| Crystal | Case | Method | Remark | Result |
|---|---|---|---|---|
| anatase TiO2 | (001) film strained 50% of the way to the lattice of CaRuO3, space group I41/amd, the ideal anatase cell's axes a ≤ b | PBEsol | the same calculation in r2SCAN+rVV10 missed its lab check; r2SCAN+rVV10 missed a lab check of how strain shifts anatase's soft mode | soft-mode frequency along a 214 cm-1; soft-mode frequency along b 214 cm-1; soft-mode frequency along c 330 cm-1; soft-mode share of the ionic permittivity along a 0.87; soft-mode share of the ionic permittivity along b 0.87; soft-mode share of the ionic permittivity along c 1 |
| TiO₂ (anatase, 8 f.u. cell, 3 Te in place of Ti) | single SQS, zero stress, space group P1, ideal anatase axes with a ≤ b | r2SCAN+rVV10 | this method missed its lab check; the anatase cell is partly reconstructed; the cell is polar, so this may be a frozen ferroelectric's response | soft-mode frequency along a 193 cm-1; soft-mode frequency along b 196 cm-1; soft-mode frequency along c 53 cm-1; soft-mode share of the ionic permittivity along a 0.07; soft-mode share of the ionic permittivity along b 0.11; soft-mode share of the ionic permittivity along c 0.25 |
| perovskite (SrTiO₃)_8 cell with Gd occupying 2 of the Sr positions and 1 more left vacant | lowest arrangement found, stress-free, space group Pmm2, pseudocubic axes a ≤ b ≤ c | PBEsol | the same calculation in r2SCAN+rVV10 missed its lab check; the cell is polar, so this may be a frozen ferroelectric's response; omits the quantum motion that keeps real SrTiO3 non-polar | soft-mode frequency along a 90 cm-1; soft-mode frequency along b 91 cm-1; soft-mode frequency along c 138 cm-1; soft-mode share of the ionic permittivity along a 0.23; soft-mode share of the ionic permittivity along b 0.24; soft-mode share of the ionic permittivity along c 0.17 |
| perovskite compound BaSnO₃ | (001) film, 0% epitaxial strain, I4/mcm structure, pseudocubic cell with a ≤ b | PBEsol | the same calculation in r2SCAN+rVV10 missed its lab check; its symmetry isn't settled; r2SCAN+rVV10 missed a lab check of how strain shifts anatase's soft mode | soft-mode frequency along a 126 cm-1; soft-mode frequency along b 124 cm-1; soft-mode frequency along c 124 cm-1 |
| rutile-type TiO₂ with 2 substitutional Al on the Ti sublattice and 1 vacancy on the O sublattice per 16-formula-unit cell | (100) epilayer, +2% biaxial strain, most stable atomic arrangement identified, sp. gr. P1, crystallographic axes of ideal rutile | LDA | the same calculation in r2SCAN+rVV10 missed its lab check; the rutile cell can't hold a distortion that may lower it; the cell is polar, so this may be a frozen ferroelectric's response; r2SCAN+rVV10 missed a lab check of how strain shifts anatase's soft mode; undoped rutile TiO2 comes out much too soft | soft-mode frequency along a 86 cm-1; soft-mode frequency along b 86 cm-1; soft-mode frequency along c 92 cm-1; soft-mode share of the ionic permittivity along a 0.19; soft-mode share of the ionic permittivity along b 0.33; soft-mode share of the ionic permittivity along c 0.31 |
| rutile-type TiO₂ with 2 substitutional Ga on the Ti sublattice and 1 vacancy on the O sublattice per 12-formula-unit cell | lowest arrangement found, stress-free, space group Pmm2, the ideal rutile cell's axes a ≤ b | r2SCAN+rVV10 | this method missed its lab check; the cell is polar, so this may be a frozen ferroelectric's response; undoped rutile TiO2 comes out much too soft | soft-mode frequency along a 64 cm-1; soft-mode frequency along b 64 cm-1; soft-mode frequency along c 52 cm-1; soft-mode share of the ionic permittivity along a 0.37; soft-mode share of the ionic permittivity along b 0.37; soft-mode share of the ionic permittivity along c 0.65 |
| rutile TiO2 with 4 In for Ti and 4 Sb for Ti in 8 formula units | lowest arrangement found, stress-free, space group P-421m, the ideal rutile cell's axes a ≤ b | PBEsol | the same calculation in r2SCAN+rVV10 missed its lab check; undoped rutile TiO2 comes out much too soft | soft-mode frequency along a 105 cm-1; soft-mode frequency along b 105 cm-1; soft-mode frequency along c 267 cm-1 |
| Sn-substituted rutile TiO₂ (1 Sn_Ti per 8-f.u. cell) | (001) film at -2% biaxial strain, space group Immm, the ideal rutile cell's axes a ≤ b | r2SCAN+rVV10 | this method missed its lab check; functionals give different space groups; r2SCAN+rVV10 missed a lab check of how strain shifts anatase's soft mode; undoped rutile TiO2 comes out much too soft | soft-mode frequency along a 31 cm-1; soft-mode frequency along b 31 cm-1; soft-mode frequency along c 78 cm-1; soft-mode share of the ionic permittivity along a 0.78; soft-mode share of the ionic permittivity along b 0.78; soft-mode share of the ionic permittivity along c 0.65 |
| perovskite BaTiO3 with 5 Zr for Ti in 8 formula units | one quasi-random cell, stress-free, space group Pm, pseudocubic axes a ≤ b ≤ c | PBEsol | the same calculation in r2SCAN+rVV10 missed its lab check; functionals give different space groups; the cell is polar, so this may be a frozen ferroelectric's response | soft-mode frequency along a 103 cm-1; soft-mode frequency along b 81 cm-1; soft-mode frequency along c 78 cm-1; soft-mode share of the ionic permittivity along a 0.62; soft-mode share of the ionic permittivity along b 0.14; soft-mode share of the ionic permittivity along c 0.18 |
| anatase TiO2 | (001) film clamped to the lattice of SrVO3, space group I41/amd, the ideal anatase cell's axes a ≤ b | PBEsol | the same calculation in r2SCAN+rVV10 missed its lab check; r2SCAN+rVV10 missed a lab check of how strain shifts anatase's soft mode | soft-mode frequency along a 197 cm-1; soft-mode frequency along b 197 cm-1; soft-mode frequency along c 335 cm-1; soft-mode share of the ionic permittivity along a 0.91; soft-mode share of the ionic permittivity along b 0.91; soft-mode share of the ionic permittivity along c 1 |
| rutile TiO₂–ZrO₂ with (100) superlattice ordering | repeat unit of 3 + 1 cation layers, cell fully relaxed in P2, parent rutile coordinate system | r2SCAN+rVV10 | this method missed its lab check; the cell is polar, so this may be a frozen ferroelectric's response; undoped rutile TiO2 comes out much too soft | soft-mode frequency along a 159 cm-1; soft-mode frequency along b 159 cm-1; soft-mode frequency along c 108 cm-1; soft-mode share of the ionic permittivity along a 0.26; soft-mode share of the ionic permittivity along b 0.41; soft-mode share of the ionic permittivity along c 0.22 |
| anatase-phase TiO₂/HfO₂ superlattice with (001) interfaces | 1 and 1 cation planes in turn, stress-free, space group C2, the ideal anatase cell's axes a ≤ b | r2SCAN+rVV10 | this method missed its lab check; the cell is polar, so this may be a frozen ferroelectric's response | soft-mode frequency along a 97 cm-1; soft-mode frequency along b 97 cm-1; soft-mode frequency along c 97 cm-1; soft-mode share of the ionic permittivity along a 0.53; soft-mode share of the ionic permittivity along b 0.53; soft-mode share of the ionic permittivity along c 0.41 |
| TiO₂ (anatase, 8 f.u. cell, 4 Ge in place of Ti) | single SQS, zero stress, space group P2221, ideal anatase axes with a ≤ b | PBEsol | the same calculation in r2SCAN+rVV10 missed its lab check | soft-mode frequency along a 287 cm-1; soft-mode frequency along b 287 cm-1; soft-mode frequency along c 426 cm-1; soft-mode share of the ionic permittivity along a 0.26; soft-mode share of the ionic permittivity along b 0.26; soft-mode share of the ionic permittivity along c 0.82 |
| a (001) superlattice of rutile TiO2 and GeO2 | 1 and 3 cation planes in turn, stress-free, space group Cmmm, the ideal rutile cell's axes a ≤ b | r2SCAN+rVV10 | this method missed its lab check; undoped rutile TiO2 comes out much too soft | soft-mode frequency along a 134 cm-1; soft-mode frequency along b 134 cm-1; soft-mode frequency along c 421 cm-1; soft-mode share of the ionic permittivity along a 0.24; soft-mode share of the ionic permittivity along b 0.24; soft-mode share of the ionic permittivity along c 0.11 |
| perovskite compound KTaO₃ | coherent (001) layer, biaxial misfit strain um = +1%, Amm2 phase, pseudo-cubic axes ordered a ≤ b | PBEsol | the same calculation in r2SCAN+rVV10 missed its lab check; the cell is polar, so this may be a frozen ferroelectric's response; r2SCAN+rVV10 missed a lab check of how strain shifts anatase's soft mode; the soft mode is very sensitive to the pseudopotentials | soft-mode frequency along a 120 cm-1; soft-mode frequency along b 120 cm-1; soft-mode frequency along c 134 cm-1; soft-mode share of the ionic permittivity along a 0.52; soft-mode share of the ionic permittivity along b 0.53; soft-mode share of the ionic permittivity along c 0.78 |
| MgO in the rock-salt structure | (111)-oriented film under -1% biaxial strain, space group R-3m, pseudocubic setting with a ≤ b ≤ c | r2SCAN+rVV10 | this method missed its lab check; r2SCAN+rVV10 missed a lab check of how strain shifts anatase's soft mode | soft-mode frequency along a 428 cm-1; soft-mode frequency along b 428 cm-1; soft-mode frequency along c 428 cm-1; soft-mode share of the ionic permittivity along a 0.67; soft-mode share of the ionic permittivity along b 0.67; soft-mode share of the ionic permittivity along c 0.67 |
| rutile TiO₂ supercell (8 formula units) containing 1 interstitial H plus 1 Al substituting for Ti | lowest-energy configuration found, (110) film under +2% biaxial strain, space group P1, ideal rutile axes with a ≤ b | LDA | the same calculation in r2SCAN+rVV10 missed its lab check; the cell is polar, so this may be a frozen ferroelectric's response; r2SCAN+rVV10 missed a lab check of how strain shifts anatase's soft mode; undoped rutile TiO2 comes out much too soft | soft-mode frequency along a 74 cm-1; soft-mode frequency along b 63 cm-1; soft-mode frequency along c 63 cm-1; soft-mode share of the ionic permittivity along a 0.12; soft-mode share of the ionic permittivity along b 0.12; soft-mode share of the ionic permittivity along c 0.86 |
| rutile-type TiO₂ with 2 substitutional Nd on the Ti sublattice and 1 vacancy on the O sublattice per 8-formula-unit cell | most stable configuration found, cell and ions fully relaxed, P1 symmetry, ideal rutile axes (a ≤ b) | r2SCAN+rVV10 | this method missed its lab check; the rutile cell is partly reconstructed; undoped rutile TiO2 comes out much too soft | soft-mode frequency along a 188 cm-1; soft-mode frequency along b 234 cm-1; soft-mode frequency along c 214 cm-1; soft-mode share of the ionic permittivity along a 0.15; soft-mode share of the ionic permittivity along b 0.17; soft-mode share of the ionic permittivity along c 0.09 |
| Zr-substituted rutile TiO₂ (1 Zr_Ti per 8-f.u. cell) | coherent (101) epitaxy on SnO₂, film symmetry P1, in the basis of the undistorted rutile cell | r2SCAN+rVV10 | this method missed its lab check; for one orientation of the dopants; the cell is polar, so this may be a frozen ferroelectric's response; r2SCAN+rVV10 missed a lab check of how strain shifts anatase's soft mode; undoped rutile TiO2 comes out much too soft | soft-mode frequency along a 68 cm-1; soft-mode frequency along b 43 cm-1; soft-mode frequency along c 88 cm-1; soft-mode share of the ionic permittivity along a 0.11; soft-mode share of the ionic permittivity along b 0.39; soft-mode share of the ionic permittivity along c 0.45 |
| rutile TiO₂ codoped with 1 Zn_Ti and 2 F_O per 8 f.u. | minimum-energy configuration among those sampled, fully optimized, C2/m symmetry, axes as in undistorted rutile, ordered a ≤ b | LDA | the same calculation in r2SCAN+rVV10 missed its lab check; undoped rutile TiO2 comes out much too soft | soft-mode frequency along a 81 cm-1; soft-mode frequency along b 81 cm-1; soft-mode frequency along c 136 cm-1; soft-mode share of the ionic permittivity along a 0.35; soft-mode share of the ionic permittivity along b 0.35; soft-mode share of the ionic permittivity along c 0.17 |
| rutile TiO₂–SnO₂ with (001) superlattice ordering | 1 and 3 cation planes in turn, stress-free, space group Cmmm, the ideal rutile cell's axes a ≤ b | LDA | the same calculation in r2SCAN+rVV10 missed its lab check; undoped rutile TiO2 comes out much too soft | soft-mode frequency along a 217 cm-1; soft-mode frequency along b 217 cm-1; soft-mode frequency along c 143 cm-1; soft-mode share of the ionic permittivity along a 0.28; soft-mode share of the ionic permittivity along b 0.28; soft-mode share of the ionic permittivity along c 0.12 |
| rock-salt MgO with 2 Be for Mg in 16 formula units | one quasi-random cell, (111) film at +1% biaxial strain, space group P1, pseudocubic axes a ≤ b ≤ c | PBEsol | the same calculation in r2SCAN+rVV10 missed its lab check; r2SCAN+rVV10 missed a lab check of how strain shifts anatase's soft mode | soft-mode frequency along a 430 cm-1; soft-mode frequency along b 381 cm-1; soft-mode frequency along c 377 cm-1; soft-mode share of the ionic permittivity along a 0.09; soft-mode share of the ionic permittivity along b 0.11; soft-mode share of the ionic permittivity along c 0.23 |
| a (111) superlattice of perovskite SrTiO3 and LaAlO3 | 3 and 1 cation planes in turn, stress-free, space group P1, pseudocubic axes a ≤ b ≤ c | PBEsol | the same calculation in r2SCAN+rVV10 missed its lab check; the cell is polar, so this may be a frozen ferroelectric's response; omits the quantum motion that keeps real SrTiO3 non-polar | soft-mode frequency along a 94 cm-1; soft-mode frequency along b 133 cm-1; soft-mode frequency along c 164 cm-1; soft-mode share of the ionic permittivity along a 0.11; soft-mode share of the ionic permittivity along b 0.11; soft-mode share of the ionic permittivity along c 0.25 |
| Sn-doped SrTiO₃ perovskite (1 Sn replacing Ti per 8 f.u.) | stress-free, space group R3, pseudocubic axes a ≤ b ≤ c | LDA | the same calculation in r2SCAN+rVV10 missed its lab check; the cell is polar, so this may be a frozen ferroelectric's response; omits the quantum motion that keeps real SrTiO3 non-polar | soft-mode frequency along a 70 cm-1; soft-mode frequency along b 70 cm-1; soft-mode frequency along c 70 cm-1; soft-mode share of the ionic permittivity along a 0.33; soft-mode share of the ionic permittivity along b 0.33; soft-mode share of the ionic permittivity along c 0.33 |
| Mg-substituted CaTiO₃ perovskite (1 Mg replacing Ti, 1 O vacancy, 8-f.u. cell) | lowest-energy configuration found, zero stress, space group P1, pseudocubic axes with a ≤ b ≤ c | r2SCAN+rVV10 | this method missed its lab check; the cell is polar, so this may be a frozen ferroelectric's response | soft-mode frequency along a 98 cm-1; soft-mode frequency along b 54 cm-1; soft-mode frequency along c 91 cm-1; soft-mode share of the ionic permittivity along a 0.36; soft-mode share of the ionic permittivity along b 0.33; soft-mode share of the ionic permittivity along c 0.12 |
| perovskite compound LaLuO₃ | Pnma phase, (001) film biaxially strained by 0%, pseudocubic setting with a ≤ b | LDA | the same calculation in r2SCAN+rVV10 missed its lab check; r2SCAN+rVV10 missed a lab check of how strain shifts anatase's soft mode | soft-mode frequency along a 132 cm-1; soft-mode frequency along b 90 cm-1; soft-mode frequency along c 132 cm-1; soft-mode share of the ionic permittivity along a 0.21; soft-mode share of the ionic permittivity along b 0.40; soft-mode share of the ionic permittivity along c 0.21 |
| Ruddlesden-Popper phase Sr₃Ti₂O₇ | (001) film clamped to the lattice of LaNiO3, space group Ccce, the ideal Ruddlesden-Popper cell's axes a ≤ b | r2SCAN+rVV10 | this method missed its lab check; r2SCAN+rVV10 missed a lab check of how strain shifts anatase's soft mode | soft-mode frequency along a 172 cm-1; soft-mode frequency along b 172 cm-1; soft-mode frequency along c 205 cm-1; soft-mode share of the ionic permittivity along a 0.19; soft-mode share of the ionic permittivity along b 0.19; soft-mode share of the ionic permittivity along c 0.39 |
| rutile TiO2 with 2 Al for Ti and 1 O vacancy in 16 formula units | lowest arrangement found, (101) film strained 50% of the way to the lattice of RuO2, space group P1, the ideal rutile cell's axes | PBEsol | the same calculation in r2SCAN+rVV10 missed its lab check; the rutile cell can't hold a distortion that may lower it; for one orientation of the dopants; the cell is polar, so this may be a frozen ferroelectric's response; r2SCAN+rVV10 missed a lab check of how strain shifts anatase's soft mode; undoped rutile TiO2 comes out much too soft | soft-mode frequency along a 75 cm-1; soft-mode frequency along b 75 cm-1; soft-mode frequency along c 53 cm-1; soft-mode share of the ionic permittivity along a 0.49; soft-mode share of the ionic permittivity along b 0.44; soft-mode share of the ionic permittivity along c 0.77 |
| rutile TiO2 with 1 Hf for Ti in 8 formula units | (110) film clamped to the lattice of SnO2, space group Cm, the ideal rutile cell's axes a ≤ b | LDA | the same calculation in r2SCAN+rVV10 missed its lab check; functionals give different space groups; for one orientation of the dopants; the cell is polar, so this may be a frozen ferroelectric's response; r2SCAN+rVV10 missed a lab check of how strain shifts anatase's soft mode; undoped rutile TiO2 comes out much too soft | soft-mode frequency along a 36 cm-1; soft-mode frequency along b 36 cm-1; soft-mode frequency along c 90 cm-1; soft-mode share of the ionic permittivity along a 0.20; soft-mode share of the ionic permittivity along b 0.20; soft-mode share of the ionic permittivity along c 0.66 |
| rutile-type TiO₂ with 2 substitutional Al on the Ti sublattice and 1 vacancy on the O sublattice per 16-formula-unit cell | min-energy config. found, (101) film, 50% of full strain to MoO₂ lattice, SG P1, ideal rutile axes | r2SCAN+rVV10 | this method missed its lab check; the rutile cell can't hold a distortion that may lower it; for one orientation of the dopants; the cell is polar, so this may be a frozen ferroelectric's response; r2SCAN+rVV10 missed a lab check of how strain shifts anatase's soft mode; undoped rutile TiO2 comes out much too soft | soft-mode frequency along a 77 cm-1; soft-mode frequency along b 77 cm-1; soft-mode frequency along c 77 cm-1; soft-mode share of the ionic permittivity along a 0.20; soft-mode share of the ionic permittivity along b 0.30; soft-mode share of the ionic permittivity along c 0.54 |
| Ce-substituted rutile TiO₂ (4 Ce_Ti per 8-f.u. cell) | one quasi-random supercell, fully relaxed lattice, P1 symmetry, parent rutile axes a ≤ b | PBEsol | the same calculation in r2SCAN+rVV10 missed its lab check; the rutile cell is partly reconstructed; the cell is polar, so this may be a frozen ferroelectric's response; undoped rutile TiO2 comes out much too soft | soft-mode frequency along a 182 cm-1; soft-mode frequency along b 250 cm-1; soft-mode frequency along c 231 cm-1; soft-mode share of the ionic permittivity along a 0.17; soft-mode share of the ionic permittivity along b 0.10; soft-mode share of the ionic permittivity along c 0.19 |
| SrHfO₃-based perovskite alloy with 1 Sc on the Hf sublattice and 1 F on the O sublattice per 8 formula units | lowest-energy configuration found, zero stress, space group P1, pseudocubic axes with a ≤ b ≤ c | PBEsol | the same calculation in r2SCAN+rVV10 missed its lab check | soft-mode frequency along a 135 cm-1; soft-mode frequency along b 127 cm-1; soft-mode frequency along c 194 cm-1; soft-mode share of the ionic permittivity along a 0.11; soft-mode share of the ionic permittivity along b 0.11; soft-mode share of the ionic permittivity along c 0.11 |